First-principles data

Si(111) with one H on each top Si atom, etch step (*Si)3SiF + HCl(g) → (*Si)2SiClF + *SiH (HCl breaking the Si-Si back bond), 1.15 nm² cell
functional: rev-vdW-DF2//r2SCAN+rVV10
remark: not checked against measurements
adsorption energy before reaction (negative if bound): -0.21 eV
energy of reaction, separated reactants to product: -0.13 eV

Cl-covered Ge(111), reaction SiH2Cl2(g) + Cl* → H* + SiHCl3(g) (exchange with a surface group; the two bonds swap partners) at a surface Ge atom, 1.25 nm² cell
functional: HSE06-D3(BJ)//r2SCAN+rVV10
remark: not checked against measurements
adsorption energy before reaction (negative if bound): -0.30 eV
reaction energy ΔE, separated reactants → separated products: -0.28 eV
reaction energy from separated reactants to adsorbed products, before desorption: -0.68 eV
E_des of the gaseous product: 0.40 eV

α-cristobalite SiO2(101) with 4.9 single silanols per nm², etch step (*O)3Si(OH) + HF(g) → (*O)3SiF + H2O(g) (HF replacing OH), 1.63 nm² cell
functional: r2SCAN+rVV10
remark: not checked against measurements
adsorption energy before reaction (negative if bound): -0.70 eV
overall reaction energy, separated reactants to separated products: -0.24 eV
ΔE (separated reactants → separated products, best site): -0.34 eV
reaction energy from the separated reactants to the adsorbed products, before desorption: -0.63 eV
desorption energy (E_des) of the gas-phase product: 0.38 eV

F-terminated wurtzite ZnO(10-10) with 11.9 F/nm², ligand transfer F* + SOCl2 → Cl* + SOFCl, which hands Cl to a top Zn atom (originally bonded to 4 F and 1 O), 1.34 nm² cell
functional: HSE06-D3(BJ)//r2SCAN+rVV10
remark: not checked against measurements; the surface is metastable, as it has a lower form
adsorption energy before reaction (negative if bound): -0.49 eV
reaction energy from the separated reactants to the adsorbed products, before desorption: -0.23 eV
reaction energy with the surface in its lowest-energy configuration found, separated reactants to separated products: -0.72 eV

clean Si(001)-2×1, with its top three layers of Ge, reaction Si2H6(g) → SiH3* + SiH3* (dissociative adsorption; the two halves go to the two atoms of one dimer) at whichever two nearby dimer atoms give the lowest path (bare Ge and bare Ge), 2.36 nm² cell
functional: rev-vdW-DF2//r2SCAN+rVV10
remark: not checked against measurements
adsorption energy before reaction (negative if bound): -0.46 eV
product energy referenced to the separated reactants: -1.57 eV

YF3 (010), ligand transfer F* + SiCl4 → Cl* + SiFCl3, which hands Cl to a top Y atom (originally bonded to 8 F), 1.66 nm² cell
functional: r2SCAN+rVV10
remark: not checked against measurements
adsorption energy before reaction (negative if bound): -0.54 eV
overall reaction energy, separated reactants to separated products: -0.42 eV
reaction energy from the separated reactants to the adsorbed products, before desorption: -0.99 eV
desorption energy (E_des) of the gas-phase product: 0.56 eV

hydroxylated monoclinic ZrO2(-111), with 4.5 bridging OH per nm², reaction O-H* + Hf(NEtMe)4 → O-Hf(NEtMe)3* + HNEtMe (first ligand exchange), 1.33 nm² cell
functional: RPBE//r2SCAN+rVV10
remark: not checked against measurements
adsorption energy before reaction (negative if bound): 1.05 eV
reaction energy ΔE, separated reactants → separated products: 0.04 eV
ΔE_rxn from the separated reactants to the separated products, at the most favourable site found: -0.65 eV
reaction energy from separated reactants to adsorbed products, before desorption: 0.95 eV
E_des of the gaseous product: -0.91 eV

hydroxylated α-Al2O3(0001) with 15.3 bridging OH/nm², reaction O-H* + HfBr4 → O-HfBr3* + HBr (first ligand exchange), 1.37 nm² cell
functional: r2SCAN+rVV10
remark: not checked against measurements
adsorption energy before reaction (negative if bound): -2.73 eV
reaction energy ΔE, separated reactants → separated products: -1.63 eV
ΔE_rxn from the separated reactants to the separated products, at the most favourable site found: -1.93 eV
reaction energy from separated reactants to adsorbed products, before desorption: -2.09 eV
E_des of the gaseous product: 0.47 eV